DFT results

compound & symmetry & case & functional & remark & net p spin on the atom (in its PAW sphere) [electrons] \\
\hline
HfO2 & Pca21 & Mg on Hf's site next to interstitial H, charge 0, spin 1/2, about C1 symmetry, nucleus: O with 1 Mg at 2.10 Å and 2 Hf at 2.24 to 2.27 Å, with the most spin & HSE06 & this charge is never the stable one; the electron may be partly the host's own & 0.679 \\
α-alumina & - & N-on-O substitution neighboring a Ge-on-Al substitution (N$_{\mathrm{O}}$–Ge$_{\mathrm{Al}}$), charge +1, spin 1/2, about C1 symmetry, nucleus: O with 4 Al at 1.86 to 2.05 Å, 2.7 Å from the atom with the most spin, mean of 2 alike & HSE06 & - & 0.035 \\
monoclinic zirconia & P2$_1$/c, No. 14 & vacant O site neighboring a Mg-on-Zr substitution (Va$_{\mathrm{O}}$–Mg$_{\mathrm{Zr}}$), charge +1, spin 1/2, on the O site with 3 Zr at a mean 2.09 Å, about C1 symmetry, nucleus: O with 1 Mg at 2.19 Å and 2 Zr at 2.21 to 2.31 Å, with the most spin & HSE06 & this charge is never the stable one & 0.675 \\
β-gallium oxide & C2/m, No. 12 & Mg-on-Ga substitution neighboring a Mg-on-Ga substitution (Mg$_{\mathrm{Ga}}$–Mg$_{\mathrm{Ga}}$), charge +1, spin 3/2, on the Ga site with 6 O at a mean 2.00 Å and the Ga site with 6 O at a mean 2.00 Å, about C1 symmetry, nucleus: O with 3 Ga at 1.89 to 2.01 Å, 4.05 Å from the atom with the most spin & HSE06 & - & 0.259 \\
wurtzite aluminum nitride & P6$_3$mc, No. 186 & Mg-on-Al substitution neighboring a Ca-on-Al substitution (Mg$_{\mathrm{Al}}$–Ca$_{\mathrm{Al}}$), charge +1, spin 3/2, about Cs symmetry, nucleus: N with 2 Al at 1.86 to 1.87 Å, 1 Mg at 2.11 Å and 1 Ca at 2.20 Å, with the most spin & HSE06 & a state with opposed spins is lower; the ground state is unsure & 0.497 \\
tetragonal hafnium silicate & I4$_1$/amd, No. 141 & Sc-on-Hf substitution (Sc$_{\mathrm{Hf}}$), charge 0, spin 1/2, about C1 symmetry, nucleus: O with 1 Si at 1.67 Å, 1 Hf at 2.16 Å and 1 Sc at 2.71 Å, with the most spin & HSE06 & a lower, rearranged state exists & 0.556 \\